{"formula": "amorphous Ga-Zn mixed oxide with a molar Ga-to-Zn ratio of 1:5", "case": "O atom (bonded to 4 Zn; 3.91 Å from the defect) at interstitial H (charge +1; as a hydroxyl; nearest metals Zn at 2.5 Å, Zn at 2.5 Å, Ga at 2.7 Å, Zn at 2.9 Å and Zn at 3.3 Å)", "xc": "DFT-r2SCAN", "remark": "such values missed their lab check; a learned potential made the glass", "oxygen-17 quadrupolar coupling C_Q [MHz]": 2.36, "electric field gradient asymmetry parameter": 0.44}
{"formula": "Ru (elemental ruthenium)", "sg": "P63/mmc", "case": "(0001) cleavage with Al replacing Ru atoms at the fracture plane, 5.26 Al per nm² or 1 per 3 primitive cells of the plane, neutral cell, cut between atomic planes 2.13 Å apart", "xc": "r²SCAN+rVV10 on r²SCAN geometries", "remark": "not checked against measurements", "relaxed W_sep (total for the two surfaces) [J m⁻²]": 5.56}
{"formula": "clean m-HfO2(001)", "case": "surface Hf atom (bonded to 4 O, and to 2 O of the adsorbate; 0.8 Å below the adsorbate-free surface's top heavy atom) beside reacted H2O2 (split into HO2 (on Hf) and H (on O)), coverage 0.95 per nm²", "xc": "HSE06 ΔSCF on r²SCAN+rVV10 geometries", "remark": "its lab check passed, but had no case like this; the surface is metastable, as it has a lower form; other products may be lower; less sure for a transition metal in a compound", "binding energy offset of the hafnium 4f7/2 photoemission peak from the substrate's own peak [eV]": -0.11}
{"formula": "a Si dangling bond (backed by three N) with added Cl near the interface of Si3N4 on the polar faces of Al0.25Ga0.75N", "case": "1.0 Å into the amorphous Si3N4 from interface 2, the N face, (000-1), of Al0.25Ga0.75N against Si3N4", "xc": "DFT-HSE06", "remark": "one site in one model; shallow levels aren't counted; a lower structure may be missing", "defect charge q stable over the whole Al0.25Ga0.75N bandgap [e]": 0.00}
{"formula": "amorphous In-Ga-Zn-O (In:Ga:Zn = 2:1:2)", "case": "O atom (bonded to 1 Ga and 2 Zn; 3.16 Å from the defect) at an O vacancy holding one H (charge +1; as H on metal; the missing O was bonded to 2 In and 1 Zn; nearest metals In at 2.0 Å, Zn at 2.1 Å, In at 2.1 Å, Zn at 2.9 Å and Ga at 3.6 Å)", "xc": "DFT-r2SCAN", "remark": "not checked against measurements; a learned potential made the glass; without the cell's charged background, about 0.2 eV higher per unit of positive charge; with the core hole its sign may differ", "initial-state O 1s binding energy relative to the average for oxygen in the defect-free film [eV]": 0.19, "initial-state chemical shift of the O 1s XPS binding energy from the same atom's defect-free value [eV]": 0.14}
{"formula": "diamond(111):F, one F on each outermost C", "case": "etch step (*C)3CF + F(g) → (*C)2CF2 + *C• (F• breaking the C-C back bond), 0.88 nm² cell", "xc": "transition-state theory on r²SCAN+rVV10", "remark": "this method missed its lab check on barriers; semilocal DFT tends to lower or remove radicals' barriers", "log10 of the gas-surface reaction rate per open site in s⁻¹ at 1 Torr and 25 °C, gas phase as the initial state": -86.8, "log10 of the gas-surface reaction rate per open site in s⁻¹ at 1 Torr and 250 °C, gas phase as the initial state": -47.9, "log10 of the gas-surface reaction rate per open site in s⁻¹ at 1 Torr and 600 °C, gas phase as the initial state": -27.1, "log10 k (k in s⁻¹) at 25 °C, starting from the adsorbed state": -80.7}
{"formula": "bare hexagonal La2O3(0001) surface", "case": "surface O atom (bonded to 3 La, and to C of the adsorbate; 0.4 Å above the adsorbate-free surface's top heavy atom) beside intact adsorbed hexafluoroacetylacetone (enol), coverage 0.83 per nm²", "xc": "HSE06 ΔSCF on r²SCAN+rVV10 geometries", "remark": "its lab check passed, but had no case like this; the substrate's O line converged slowly; a little less sure, as it converged slowly", "binding energy offset of the oxygen 1s photoemission peak from the substrate's own peak [eV]": 2.66}
{"formula": "adsorbate-free GaN(10-10)", "case": "ordered monolayer of the phosphonic acid C12H24F3O3P (R-PO(OH)2 → RPO3H* + H*, R = 12,12,12-trifluorododecyl, H* on a surface anion), 4.06 molecules per nm², 2 per cell", "xc": "rev-vdW-DF2", "remark": "this kind of calculation missed its lab check; such changes were mostly too negative; protons moved, so the layer isn't quite the equation's product", "coating-induced work function change Δφ from the vacuum level shift under flat-band conditions [eV]": 2.06}
{"formula": "α-cristobalite SiO2(101) surface with 4.9 single silanol groups per nm²", "case": "O atom (in Cl3HMoO2; bonded to H, O and Mo; donating an H bond to O) of the adsorbed product of the step O-MoCl4* + H2O2 → O-MoCl3(OOH)* + HCl (earlier: MoCl5 binds at O-H and loses Cl as HCl), coverage 0.61 per nm²", "xc": "HSE06 ΔSCF on r²SCAN+rVV10 geometries", "remark": "not checked against measurements; the product may have lower forms; less sure, as electrons probably drifted into a level that the hole pulls down", "O 1s core-electron binding energy shift (ΔCEBE) from the O with bonded neighbours H and O in H2O2 vapour [eV]": -0.55}
{"formula": "the reaction SiBr3Cl* → SiBr3* + Cl* on Mo/Si-terminated tetragonal MoSi2(110)", "xc": "optB88-vdW//rev-vdW-DF2", "remark": "not checked against measurements", "energy change of the surface reaction, each species adsorbed on its own [eV]": -0.41}
{"formula": "HfF4(-111)", "case": "reaction Hf* + F* + CH4(g) → Hf(CH3)* + HF(g) at a top Hf atom (originally bonded to 6 F), 1.78 nm² cell", "xc": "ωB97M-V//r²SCAN+rVV10", "remark": "not checked against measurements", "reaction energy of the ligand's uptake [eV]": 2.32}
{"formula": "amorphous In-Zn mixed oxide with a molar In-to-Zn ratio of 1:1", "case": "O atom (bonded to 2 In and 2 Zn; 2.61 Å from the defect) at an O vacancy holding two H (charge 0; as two H on metals; the missing O was bonded to 3 In and 1 Zn; nearest metals Zn at 1.9 Å, In at 2.1 Å, In at 2.2 Å, In at 2.8 Å and In at 3.0 Å)", "xc": "DFT-r2SCAN", "remark": "such values missed their lab check; a learned potential made the glass", "oxygen-17 quadrupolar coupling C_Q [MHz]": 2.27, "electric field gradient asymmetry parameter": 0.55}
{"formula": "NiSi2 (nickel disilicide)", "sg": "Fm-3m", "case": "V impurity, rich limits set by the pure elements or spontaneous vacancies, ignoring other compounds", "xc": "DFT-r2SCAN", "remark": "not checked against measurements; this route is in doubt", "equilibrium interstitial diffusion activation energy Q in the Ni-rich limit, measured from its lowest-energy site [eV]": 5.54, "equilibrium interstitial diffusion activation energy Q in the Si-rich limit, measured from its lowest-energy site [eV]": 5.54}
{"formula": "CH3OH* dissociation to CH3O* and H* on the Mo(110) surface with 2.3 preadsorbed EtCp ligands per nm²", "case": "1.75 nm² cell", "xc": "optB88-vdW//rev-vdW-DF2", "remark": "the same calculation in rev-vdW-DF2 missed its lab check on clean surfaces' barriers", "forward activation barrier from the adsorbed reactant [eV]": 0.43, "reverse activation barrier from the separately adsorbed products [eV]": 1.90, "ETS − E(gas-phase reactant) [eV]": -0.13}
{"formula": "uncoated rutile-phase SnO2(110)", "case": "ordered monolayer of the phosphonic acid C6H6F9O3P (R-PO(OH)2 → RPO3H* + H*, R = 1H,1H,2H,2H-perfluorohexyl, H* on a surface anion), 3.11 molecules per nm², 2 per cell", "xc": "r²SCAN+rVV10 on rev-vdW-DF2 geometries", "remark": "this kind of calculation missed its lab check; sensitive to the slab's thickness; such changes were mostly too negative; a proton has passed between the heads, so the equation gives their average form", "coating-induced work function change Δφ from the vacuum level shift under flat-band conditions [eV]": 0.10}
{"formula": "amorphous In-Zn mixed oxide with a molar In-to-Zn ratio of 1:2", "case": "Zn atom (bonded to 4 O at 1.95 to 2.00 Å), defect-free, quenched sample 3", "xc": "HSE06 on r²SCAN geometries", "remark": "such values missed their lab check; a learned potential made the glass", "electric quadrupole interaction constant C_Q(⁶⁷Zn) [MHz]": -19.7}
{"formula": "dissociation of adsorbed CoH(PF3) into adsorbed Co(PF3) and H on the Co/Si-terminated CoSi2(110) surface", "xc": "harmonic transition-state theory on rev-vdW-DF2", "remark": "this method missed its lab check on barriers", "log10 of the forward rate constant in s⁻¹ at 200 °C": 12.7, "log10 of the forward rate constant in s⁻¹ at 300 °C": 12.8, "log10 of the forward rate constant in s⁻¹ at 400 °C": 12.8, "300 °C reverse rate constant per site at unit coverages, log10(k/s⁻¹)": 7.0}
{"formula": "AlN (aluminium nitride)", "case": "nearest-neighbor Be_Al–Hf_Al pair, charge +1, C1 symmetry, atom: the defect's Be, with 3 N as neighbours", "xc": "DFT-r2SCAN", "largest eigenvalue of the on-site force-constant matrix (all other atoms held fixed) [eV/Å²]": 15.5, "intermediate principal value of the onsite force-constant tensor Φii (all other atoms clamped) [eV/Å²]": 13.2, "on-site IFC (softest axis, other atoms fixed) [eV/Å²]": 6.69}
{"formula": "an O vacancy with added 2 F near the interface of amorphous HfO2 on monolayer MoS2", "case": "1.1 Å into the amorphous HfO2 from interface 1", "xc": "r²SCAN+rVV10", "remark": "one site in one model; shallow levels aren't counted", "stable charge state across the band gap of monolayer MoS2 [e]": 0.00}
{"formula": "Rh(111) (clean)", "case": "band of the antisymmetric Ti-Cl stretch of Cl bonded to Rh and Ti (one mode per cell) at the reacting site after the step TiCl4 → TiCl3* + Cl*, 1.0 nm² cell", "xc": "rev-vdW-DF2", "remark": "such values missed their lab check in r2SCAN+rVV10; the product may have lower forms", "wave number (harmonic) [cm-1]": 356}
{"formula": "amorphous In-Ga mixed oxide with a molar In-to-Ga ratio of 2:1", "case": "Ga atom (neighbours O at 1.84, 1.88, 1.88 and 1.91 Å; nearest metal In at 3.17 Å), defect-free, quenched sample 6", "xc": "DFT-r2SCAN", "remark": "not checked against measurements; a learned potential made the glass", "initial-state Ga 1s binding energy relative to the average for gallium in the defect-free film [eV]": 0.03}
{"formula": "glassy ZrF4", "case": "ligand transfer F* + SiCl2(CH3)2 → Cl* + SiFCl(CH3)2, which hands Cl to a top Zr atom (originally bonded to 6 F), 1.39 nm² cell", "xc": "HSE06-D3(BJ)//r²SCAN+rVV10", "remark": "r2SCAN+rVV10 missed its lab check on barriers; one site of one small amorphous model", "forward activation barrier starting from the adsorbed reactant [eV]": 0.70, "saddle-point energy relative to the separated reactants [eV]": 0.14, "reverse activation energy from the adsorbed products [eV]": 0.97, "overall energy barrier, desorption included (largest energy rise from any state to any later state) [eV]": 0.70}
{"formula": "SiH3(NMe2) adsorbed on bare tetragonal SrTiO3(001), TiO2-ended", "case": "coverage 0.83 per nm², intact", "xc": "r²SCAN+rVV10", "remark": "not checked against measurements; the real surface's reconstruction is left out", "adsorption energy (negative if bound) [eV]": -2.29}
{"formula": "OH-terminated amorphous Al2O3 (7.2 OH nm⁻²)", "case": "surface O atom (bonded to H and Al, and to Zr of the adsorbate; 0.5 Å below the adsorbate-free surface's top heavy atom) beside reacted ZrCp(NMe2)3 (turned into C11H24N3Zr (with H from the slab, on O)), coverage 0.45 per nm²", "xc": "r²SCAN ΔSCF on r²SCAN+rVV10 geometries", "remark": "its lab check passed, but had no case like this; one small patch, and a learned potential made the glass; the surface is metastable, as it has a lower form; other products may be lower", "BE(O 1s) relative to E_vac of the surface prior to adsorption (single-line experimental calibration) [eV]": 537.12, "binding energy offset of the oxygen 1s photoemission peak from the substrate's own peak [eV]": 1.09, "initial-state contribution to the substrate-referenced oxygen 1s binding-energy shift [eV]": 0.86, "screening component of the substrate-referenced oxygen 1s binding-energy shift [eV]": 0.23}